At the r2SCAN+rVV10 level, a shorted capacitor of tetragonal (P4mm) PbTiO3 (001) between Pt(001) electrodes (17 cation planes thick, ending in PbO, fcc Pt strained to fit the film, abrupt single-domain model, with Sr in place of all the outermost cations at its top interface, polarized toward the top interface, planes counted from the interface that the polarization points away from) (remark: not checked against measurements) shows an average Bader charge of the cations in cation plane 1 of 1.40 e, an average Bader charge of the cations in cation plane 2 of 2.30 e, an average Bader charge of the cations in cation plane 3 of 1.44 e, an average Bader charge of the cations in cation plane 4 of 2.31 e, an average Bader charge of the cations in cation plane 5 of 1.44 e and an average Bader charge of the cations in cation plane 6 of 2.31 e.

At the r2SCAN+rVV10 level, a zero-bias junction of w-Al₀.₆₇Sc₀.₃₃N(0001) with N-terminated ZrN(111) on both sides (8-cation-plane alloy film, zigzag-chain minority-cation order, ZrN (rock salt) strained to match, abrupt contacts, single-domain state, planes indexed from the contact P points away from) (remark: not checked against measurements; an electrode reconstructed) shows an average Bader charge of the cations in cation plane 1 of 2.23 e, an average Bader charge of the cations in cation plane 2 of 2.24 e, an average Bader charge of the cations in cation plane 3 of 2.23 e, an average Bader charge of the cations in cation plane 4 of 2.23 e, an average Bader charge of the cations in cation plane 5 of 2.23 e and an average Bader charge of the cations in cation plane 6 of 2.23 e.

At the r2SCAN+rVV10 level, a shorted capacitor of tetragonal (P4mm) BaTiO3 (001) between Cr(001) electrodes (17 cation planes thick, ending in TiO2, bcc Cr strained to fit the film, abrupt single-domain model, planes counted from the interface that the polarization points away from) (remark: not checked against measurements) shows an average Bader charge of the cations in cation plane 1 of 2.01 e, an average Bader charge of the cations in cation plane 2 of 1.57 e, an average Bader charge of the cations in cation plane 3 of 2.29 e, an average Bader charge of the cations in cation plane 4 of 1.56 e, an average Bader charge of the cations in cation plane 5 of 2.30 e and an average Bader charge of the cations in cation plane 6 of 1.56 e.

According to r2SCAN+rVV10, a shorted capacitor of tetragonal (P4mm) KNbO3 (001) between Co-ended CoAl(001) electrodes (17 cation planes thick, ending in NbO2, CsCl-type CoAl strained to fit the film, abrupt single-domain model, planes counted from the interface that the polarization points away from) (remark: not checked against measurements) has an average Bader charge of the cations in cation plane 1 of 2.53 e, an average Bader charge of the cations in cation plane 2 of 0.83 e, an average Bader charge of the cations in cation plane 3 of 2.86 e, an average Bader charge of the cations in cation plane 4 of 0.83 e, an average Bader charge of the cations in cation plane 5 of 2.87 e and an average Bader charge of the cations in cation plane 6 of 0.83 e.

At the r2SCAN+rVV10 level, a shorted capacitor of tetragonal (P4mm) BaTiO3 (001) between Pt(001) electrodes (13 cation planes thick, ending in BaO, fcc Pt strained to fit the film, abrupt single-domain model, planes counted from the interface that the polarization points away from) (remark: not checked against measurements) shows an average Bader charge of the cations in cation plane 1 of 1.50 e, an average Bader charge of the cations in cation plane 2 of 2.26 e, an average Bader charge of the cations in cation plane 3 of 1.57 e, an average Bader charge of the cations in cation plane 4 of 2.28 e, an average Bader charge of the cations in cation plane 5 of 1.57 e and an average Bader charge of the cations in cation plane 6 of 2.28 e.

According to r2SCAN+rVV10, a shorted capacitor of wurtzite AlN (0001) between SrO-ended SrVO3(001) electrodes (8 cation planes thick, cubic perovskite SrVO3 strained to fit the film, single domain, planes counted from the interface that the polarization points away from) (remark: not checked against measurements; an electrode reconstructed; an interface reacted) has an average Bader charge of the cations in cation plane 1 of 2.39 e, an average Bader charge of the cations in cation plane 2 of 2.40 e, an average Bader charge of the cations in cation plane 3 of 2.40 e, an average Bader charge of the cations in cation plane 4 of 2.40 e, an average Bader charge of the cations in cation plane 5 of 2.40 e and an average Bader charge of the cations in cation plane 6 of 2.40 e.

According to r2SCAN+rVV10, tetragonal-phase (P4mm) PbTiO₃(001) with MoO₂-terminated SrMoO₃(001) top and bottom contacts shorted together (17 cation planes thick, ending in PbO, cubic perovskite SrMoO3 strained to fit the film, abrupt single-domain model, planes counted from the interface that the polarization points away from) (remark: not checked against measurements) has an average Bader charge of the cations in cation plane 1 of 1.44 e, an average Bader charge of the cations in cation plane 2 of 2.30 e, an average Bader charge of the cations in cation plane 3 of 1.43 e, an average Bader charge of the cations in cation plane 4 of 2.30 e, an average Bader charge of the cations in cation plane 5 of 1.43 e and an average Bader charge of the cations in cation plane 6 of 2.30 e.

At the r2SCAN+rVV10 level, a shorted capacitor of polar (Pca21) Hf0.5Zr0.5O2 (001) between Mo(110) electrodes (8 cation planes thick, ordered alloy, at -2% biaxial strain, bcc Mo strained to fit the film, abrupt single-domain model, polarization counted from cubic fluorite, planes counted from the interface that the polarization points away from) (remark: not checked against measurements) shows an average Bader charge of the cations in cation plane 1 of 2.47 e, an average Bader charge of the cations in cation plane 2 of 2.66 e, an average Bader charge of the cations in cation plane 3 of 2.66 e, an average Bader charge of the cations in cation plane 4 of 2.66 e, an average Bader charge of the cations in cation plane 5 of 2.66 e and an average Bader charge of the cations in cation plane 6 of 2.67 e.

According to r2SCAN+rVV10, a shorted MIM capacitor with a wurtzite AlN(0001) dielectric and W(110) electrodes (8 cation planes thick, bcc W strained to fit the film, abrupt single-domain model, planes counted from the interface that the polarization points away from) (remark: not checked against measurements) has an average Bader charge of the cations in cation plane 1 of 2.39 e, an average Bader charge of the cations in cation plane 2 of 2.40 e, an average Bader charge of the cations in cation plane 3 of 2.40 e, an average Bader charge of the cations in cation plane 4 of 2.40 e, an average Bader charge of the cations in cation plane 5 of 2.40 e and an average Bader charge of the cations in cation plane 6 of 2.40 e.

According to r2SCAN+rVV10, a polar Pca2_1 Hf₀.₅Zr₀.₅O₂(111) slab between the (0001) faces of two ruthenium electrodes shorted together (6 cation planes thick, ordered alloy, hcp Ru strained to fit the film, abrupt single-domain model, polarization counted from cubic fluorite, polarized from bottom to top, with one O vacancy just under cation plane 3 from the bottom (by its place in the cubic fluorite), on a site that is fourfold in the bulk, one per 45 Å², neutral cell, planes counted from the interface that the polarization points away from) (remark: not checked against measurements) has an average Bader charge of the cations in cation plane 1 of 2.57 e, an average Bader charge of the cations in cation plane 2 of 2.54 e, an average Bader charge of the cations in cation plane 3 of 2.51 e, an average Bader charge of the cations in cation plane 4 of 2.67 e, an average Bader charge of the cations in cation plane 5 of 2.67 e and an average Bader charge of the cations in cation plane 6 of 2.51 e.

According to r2SCAN+rVV10, a shorted capacitor of polar (Pca21) Hf0.5Zr0.5O2 (001) between Ti-ended TiN(111) electrodes (8 cation planes thick, ordered alloy, rock-salt TiN strained to fit the film, abrupt single-domain model, polarization counted from cubic fluorite, polarized from bottom to top, with one O moved from the film's outermost layer into the electrode at the bottom interface, one per 79 Å², neutral cell, planes counted from the interface that the polarization points away from) (remark: not checked against measurements; an electrode reconstructed; the vacancy moved or changed its form; the defect is spread over several sites; the film became distorted at an interface) has an average Bader charge of the cations in cation plane 1 of 2.21 e, an average Bader charge of the cations in cation plane 2 of 2.67 e, an average Bader charge of the cations in cation plane 3 of 2.67 e, an average Bader charge of the cations in cation plane 4 of 2.67 e, an average Bader charge of the cations in cation plane 5 of 2.67 e and an average Bader charge of the cations in cation plane 6 of 2.64 e.

At the r2SCAN+rVV10 level, a zero-bias junction of w-Al₀.₇₅Y₀.₂₅N(0001) with N-terminated NbN(111) on both sides (8-cation-plane alloy film, zigzag-chain minority-cation order, NbN (rock salt) strained to match, abrupt contacts, single-domain state, planes indexed from the contact P points away from) (remark: not checked against measurements; the electrode is strained by up to 7.4%; an electrode reconstructed) shows an average Bader charge of the cations in cation plane 1 of 2.30 e, an average Bader charge of the cations in cation plane 2 of 2.28 e, an average Bader charge of the cations in cation plane 3 of 2.27 e, an average Bader charge of the cations in cation plane 4 of 2.28 e, an average Bader charge of the cations in cation plane 5 of 2.28 e and an average Bader charge of the cations in cation plane 6 of 2.28 e.

According to r2SCAN+rVV10, a shorted MIM capacitor with a wurtzite AlN(0001) dielectric and Ni(110) electrodes (film: 8 cation layers, single domain, electrodes: FCC Ni strained to film, interfaces: abrupt, layer numbering: ascending in the direction of P) (remark: not checked against measurements) has an average Bader charge of the cations in cation plane 1 of 2.39 e, an average Bader charge of the cations in cation plane 2 of 2.40 e, an average Bader charge of the cations in cation plane 3 of 2.40 e, an average Bader charge of the cations in cation plane 4 of 2.40 e, an average Bader charge of the cations in cation plane 5 of 2.40 e and an average Bader charge of the cations in cation plane 6 of 2.40 e.

At the r2SCAN+rVV10 level, a polar Pca2_1 Hf₀.₅Zr₀.₅O₂(001) slab between the (110) faces of two iridium electrodes shorted together (8 cation planes thick, ordered alloy, fcc Ir strained to fit the film, abrupt single-domain model, polarization counted from cubic fluorite, polarized from bottom to top, with one O vacancy in the outermost layer at the bottom interface, one per 79 Å², neutral cell, planes counted from the interface that the polarization points away from) (remark: not checked against measurements) shows an average Bader charge of the cations in cation plane 1 of 2.56 e, an average Bader charge of the cations in cation plane 2 of 2.67 e, an average Bader charge of the cations in cation plane 3 of 2.67 e, an average Bader charge of the cations in cation plane 4 of 2.67 e, an average Bader charge of the cations in cation plane 5 of 2.67 e and an average Bader charge of the cations in cation plane 6 of 2.67 e.

At the r2SCAN+rVV10 level, a shorted capacitor of wurtzite AlN (0001) between Ru(0001) electrodes (10 cation planes thick, hcp Ru strained to fit the film, abrupt single-domain model, planes counted from the interface that the polarization points away from) (remark: not checked against measurements) shows an average Bader charge of the cations in cation plane 1 of 2.39 e, an average Bader charge of the cations in cation plane 2 of 2.40 e, an average Bader charge of the cations in cation plane 3 of 2.40 e, an average Bader charge of the cations in cation plane 4 of 2.40 e, an average Bader charge of the cations in cation plane 5 of 2.40 e and an average Bader charge of the cations in cation plane 6 of 2.40 e.

At the r2SCAN+rVV10 level, a polar Pca2_1 Hf₀.₅Zr₀.₅O₂(001) slab between the (110) faces of two aluminum electrodes shorted together (fcc aluminum strained onto a cation-ordered film of 8 cation planes, sharp-interface monodomain model, polarization relative to the cubic CaF₂-type structure, first plane at the tail of the polarization vector) (remark: not checked against measurements; the electrode is strained by up to 6.9%; an electrode reconstructed) shows an average Bader charge of the cations in cation plane 1 of 2.44 e, an average Bader charge of the cations in cation plane 2 of 2.67 e, an average Bader charge of the cations in cation plane 3 of 2.67 e, an average Bader charge of the cations in cation plane 4 of 2.67 e, an average Bader charge of the cations in cation plane 5 of 2.67 e and an average Bader charge of the cations in cation plane 6 of 2.67 e.

At the r2SCAN+rVV10 level, a metal-ferroelectric-metal stack of (111)-oriented Pca2_1 ZrO₂ and Si-terminated CoSi₂(111) at zero bias (6 cation planes thick, fluorite-type CoSi2 strained to fit the film, abrupt single-domain model, polarization counted from cubic fluorite, planes counted from the interface that the polarization points away from) (remark: not checked against measurements) shows an average Bader charge of the cations in cation plane 1 of 2.60 e, an average Bader charge of the cations in cation plane 2 of 2.68 e, an average Bader charge of the cations in cation plane 3 of 2.68 e, an average Bader charge of the cations in cation plane 4 of 2.68 e, an average Bader charge of the cations in cation plane 5 of 2.68 e and an average Bader charge of the cations in cation plane 6 of 2.54 e.

According to r2SCAN+rVV10, a polar Pca2_1 Hf₀.₅Zr₀.₅O₂(001) slab between the (110) faces of two tungsten electrodes shorted together (8 cation planes thick, ordered alloy, bcc W strained to fit the film, abrupt single-domain model, polarization counted from cubic fluorite, with Al in place of all the outermost cations and 1/2 O removed for each outermost cation at its top interface, polarized away from the top interface, planes counted from the interface that the polarization points away from) (remark: not checked against measurements) has an average Bader charge of the cations in cation plane 1 of 2.34 e, an average Bader charge of the cations in cation plane 2 of 2.66 e, an average Bader charge of the cations in cation plane 3 of 2.67 e, an average Bader charge of the cations in cation plane 4 of 2.67 e, an average Bader charge of the cations in cation plane 5 of 2.67 e and an average Bader charge of the cations in cation plane 6 of 2.67 e.

According to r2SCAN+rVV10, a tetragonal KNbO₃(001) thin film (space group P4mm) with palladium (001) top and bottom electrodes shorted together (17 cation planes thick, ending in NbO2, fcc Pd strained to fit the film, abrupt single-domain model, planes counted from the interface that the polarization points away from) (remark: not checked against measurements) has an average Bader charge of the cations in cation plane 1 of 2.65 e, an average Bader charge of the cations in cation plane 2 of 0.83 e, an average Bader charge of the cations in cation plane 3 of 2.85 e, an average Bader charge of the cations in cation plane 4 of 0.83 e, an average Bader charge of the cations in cation plane 5 of 2.86 e and an average Bader charge of the cations in cation plane 6 of 0.83 e.

According to r2SCAN+rVV10, a Pca21 ZrO₂(001) capacitor with VO₂-terminated SrVO₃(001) electrodes under short-circuit boundary conditions (8 cation planes thick, cubic perovskite SrVO3 strained to fit the film, abrupt single-domain model, polarization counted from cubic fluorite, planes counted from the interface that the polarization points away from) (remark: not checked against measurements; the electrode is strained by up to 6.3%; an electrode reconstructed) has an average Bader charge of the cations in cation plane 1 of 2.66 e, an average Bader charge of the cations in cation plane 2 of 2.68 e, an average Bader charge of the cations in cation plane 3 of 2.68 e, an average Bader charge of the cations in cation plane 4 of 2.68 e, an average Bader charge of the cations in cation plane 5 of 2.68 e and an average Bader charge of the cations in cation plane 6 of 2.68 e.

At the r2SCAN+rVV10 level, a shorted MIM capacitor with a wurtzite Al₀.₈₆Sc₀.₁₄N(0001) dielectric and Mo(111) electrodes (8 cation planes thick, ordered alloy with zigzag chains of the rarer cation, bcc Mo strained to fit the film, abrupt single-domain model, planes counted from the interface that the polarization points away from) (remark: not checked against measurements; the electrode is strained by up to 5.8%) shows an average Bader charge of the cations in cation plane 1 of 2.30 e, an average Bader charge of the cations in cation plane 2 of 2.32 e, an average Bader charge of the cations in cation plane 3 of 2.32 e, an average Bader charge of the cations in cation plane 4 of 2.32 e, an average Bader charge of the cations in cation plane 5 of 2.32 e and an average Bader charge of the cations in cation plane 6 of 2.32 e.

At the r2SCAN+rVV10 level, a short-circuited MoN(0001)/GaN(0001)/MoN(0001) capacitor with a wurtzite film and N-terminated electrodes (monodomain film of 8 cation layers, abrupt interfaces, MoN in the NiAs structure strained to match it, layer 1 at the tail of the polarization vector) (remark: not checked against measurements; an electrode reconstructed) shows an average Bader charge of the cations in cation plane 1 of 1.61 e, an average Bader charge of the cations in cation plane 2 of 1.60 e, an average Bader charge of the cations in cation plane 3 of 1.62 e, an average Bader charge of the cations in cation plane 4 of 1.62 e, an average Bader charge of the cations in cation plane 5 of 1.62 e and an average Bader charge of the cations in cation plane 6 of 1.62 e.

According to r2SCAN+rVV10, tetragonal-phase (P4mm) PbZr₀.₅Ti₀.₅O₃(001) with NiO₂-terminated LaNiO₃(001) top and bottom contacts shorted together (17 cation planes thick, ending in PbO, ordered alloy, cubic perovskite LaNiO3 strained to fit the film, abrupt single-domain model, planes counted from the interface that the polarization points away from) (remark: not checked against measurements; the electrode is strained by up to 5.1%) has an average Bader charge of the cations in cation plane 1 of 1.46 e, an average Bader charge of the cations in cation plane 2 of 2.46 e, an average Bader charge of the cations in cation plane 3 of 1.41 e, an average Bader charge of the cations in cation plane 4 of 2.47 e, an average Bader charge of the cations in cation plane 5 of 1.40 e and an average Bader charge of the cations in cation plane 6 of 2.46 e.

According to r2SCAN+rVV10, a shorted capacitor of wurtzite Ga0.67Sc0.33N (0001) between Ti(0001) electrodes (8 cation planes thick, ordered alloy with zigzag chains of the rarer cation, hcp Ti strained to fit the film, single domain, planes counted from the interface that the polarization points away from) (remark: not checked against measurements; an electrode reconstructed; an interface reacted) has an average Bader charge of the cations in cation plane 1 of 0.34 e, an average Bader charge of the cations in cation plane 2 of 1.68 e, an average Bader charge of the cations in cation plane 3 of 1.69 e, an average Bader charge of the cations in cation plane 4 of 1.69 e, an average Bader charge of the cations in cation plane 5 of 1.70 e and an average Bader charge of the cations in cation plane 6 of 1.70 e.